crystal & space group & system & theory & remark & result \\
\hline
CdTe & - & substitutional Tc on the Cd site, spin magnetic moments of 4 and 5 μB in charge states +1 and 0, respectively & HSE06 hybrid DFT & the spin is unsure; such energies were too low in their lab check & vertical emission energy if radiative (electron capture at charge +1) 1.00 eV; vertical photoionization energy (hole release from charge +1) 0.51 eV \\
monoclinic ZrO2 & P21/c & N on O's site, on the O site with 3 Zr neighbours at a mean 2.09 Å, net spin 1 μB at charge +4 and 0 μB at charge +3, in a metastable form at charge +3 & HISS & it has rearranged away from the named sites; one charge is never the lowest (negative U); the host also self-traps holes; such values missed their lab check & vertical emission energy if radiative (hole capture at charge +3) 0.51 eV; vertical photoionization energy (hole release from charge +4) 4.30 eV \\
baddeleyite-type HfO2 & - & complex formed by H in an interstitial position and an O self-interstitial, N↑ − N↓ equivalent to 1 μB at q = -2 and 0 μB at q = -3, higher-lying local minimum at q = -3 & r2SCAN meta-GGA & one charge is never the lowest (negative U); the pair isn't bound at some charges; the host also self-traps holes; such energies were too low in their lab check & vertical emission energy if radiative (hole capture at charge -3) 0.51 eV \\
anatase TiO2 & I4_1/amd & substitutional Zn on the Ti site, spin magnetic moments of 1 and 0 μB in charge states +1 and 0, respectively & HISS & the same atoms are lower as another defect; such values missed their lab check & vertical emission energy if radiative (electron capture at charge +1) 1.26 eV \\